Computed values

crystal	symmetry	theory	result
KH3F4	R-3c	DFT (r2SCAN)	stiffness coefficient c11 51.5 GPa; stiffness coefficient c12 24.0 GPa; stiffness coefficient c13 12.5 GPa; stiffness coefficient c33 21.3 GPa; stiffness coefficient c44 7.1 GPa; stiffness coefficient c14 0.5 GPa
NbNi2B4	#71	DFT (r2SCAN)	stiffness coefficient c11 570 GPa; stiffness coefficient c12 151 GPa; stiffness coefficient c13 134 GPa; stiffness coefficient c22 483 GPa; stiffness coefficient c23 143 GPa; stiffness coefficient c33 594 GPa
BaNd2Ti3O10	Cmcm	DFT (r2SCAN)	stiffness coefficient c11 288 GPa; stiffness coefficient c12 108 GPa; stiffness coefficient c13 94.9 GPa; stiffness coefficient c22 160 GPa; stiffness coefficient c23 95.5 GPa; stiffness coefficient c33 306 GPa
La3Mg4Ga4	#71	DFT (r2SCAN)	stiffness coefficient c11 113 GPa; stiffness coefficient c12 42.8 GPa; stiffness coefficient c13 25.5 GPa; stiffness coefficient c22 86.3 GPa; stiffness coefficient c23 23.8 GPa; stiffness coefficient c33 122 GPa
Zr2AlC	#166	DFT (r2SCAN)	stiffness coefficient c11 277 GPa; stiffness coefficient c12 58.4 GPa; stiffness coefficient c13 64.1 GPa; stiffness coefficient c33 219 GPa; stiffness coefficient c44 79.6 GPa; stiffness coefficient c14 37.4 GPa
CaPd2Si	#62	DFT (r2SCAN)	stiffness coefficient c44 33.0 GPa; stiffness coefficient c55 54.0 GPa; stiffness coefficient c66 41.9 GPa
Ag4NiF7	#2	r²SCAN+U	stiffness coefficient c11 176 GPa; stiffness coefficient c12 60.4 GPa; stiffness coefficient c13 53.7 GPa; stiffness coefficient c22 79.5 GPa; stiffness coefficient c23 45.8 GPa; stiffness coefficient c33 75.4 GPa
SrGe2F6	C2/c	DFT (r2SCAN)	stiffness coefficient c44 9.9 GPa; stiffness coefficient c55 9.6 GPa; stiffness coefficient c66 22.8 GPa; stiffness coefficient c15 2.2 GPa; stiffness coefficient c25 -3.5 GPa; stiffness coefficient c35 6.0 GPa
Ba2Si	#225	DFT (r2SCAN)	stiffness coefficient c11 50.6 GPa; stiffness coefficient c12 8.5 GPa; stiffness coefficient c44 8.3 GPa
C8H10ClNO3	P-1	r²SCAN+rVV10	stiffness coefficient c11 18.3 GPa; stiffness coefficient c12 9.7 GPa; stiffness coefficient c13 8.0 GPa; stiffness coefficient c22 49.7 GPa; stiffness coefficient c23 30.6 GPa; stiffness coefficient c33 59.1 GPa
Pd5In3	#65	DFT (r2SCAN)	stiffness coefficient c44 33.9 GPa; stiffness coefficient c55 54.4 GPa; stiffness coefficient c66 65.2 GPa
CaYCuTe3	#63	r²SCAN+rVV10	stiffness coefficient c44 0.4 GPa; stiffness coefficient c55 24.5 GPa; stiffness coefficient c66 30.2 GPa
C12H12F3NO3S	#1	r²SCAN+rVV10	stiffness coefficient c24 3.1 GPa; stiffness coefficient c25 0.6 GPa; stiffness coefficient c26 -1.5 GPa; stiffness coefficient c34 -1.5 GPa; stiffness coefficient c35 4.9 GPa; stiffness coefficient c36 1.3 GPa
Nb5Al3	#140	DFT (r2SCAN)	stiffness coefficient c11 313 GPa; stiffness coefficient c12 83.2 GPa; stiffness coefficient c13 96.5 GPa; stiffness coefficient c33 295 GPa; stiffness coefficient c44 34.2 GPa; stiffness coefficient c66 94.7 GPa
Pr5GeSi2	#140	DFT (r2SCAN)	stiffness coefficient c11 119 GPa; stiffness coefficient c12 40.3 GPa; stiffness coefficient c13 37.7 GPa; stiffness coefficient c33 69.6 GPa; stiffness coefficient c44 31.0 GPa; stiffness coefficient c66 34.6 GPa
EuAl2S4	#66	DFT (r2SCAN)	stiffness coefficient c11 132 GPa; stiffness coefficient c12 21.4 GPa; stiffness coefficient c13 21.7 GPa; stiffness coefficient c22 63.7 GPa; stiffness coefficient c23 20.3 GPa; stiffness coefficient c33 67.1 GPa